With r²SCAN, we obtain for CaCu5-type YCu5(21-30) a γ_surf of 1.60 J m-2.

Calculations on Sr6Nb2O11(1 -1 3) in #1 with r²SCAN yield a γ_surf of 1.04 J m-2.

Calculations on Y8Ni8CuBi7(1 1 1) in #216 (without spin polarization) with r²SCAN yield a γ_surf of 1.32 J m-2.

With r²SCAN, we obtain for La3Pd4Zn4(1 2 1) in #71 a γ_surf of 0.98 J m-2.